DFT results

BaAuZnGa2 (100) surface in No. 119, slab thickness = 9.2 Å by DFT-r2SCAN → surface energy per unit area 0.76 J/m²
PdTl2Br6 in No. 225 by PET-MAD-S 1.6 (machine-learned potential) → polycrystalline shear modulus in the Voigt-Reuss-Hill approximation 8.72 GPa, E_VRH 22.54 GPa, stiffness matrix element C11 27.23 GPa, stiffness matrix element C12 13.49 GPa, stiffness matrix element C44 10.23 GPa, highest zone-center phonon frequency of the computed cell 257.6 1/cm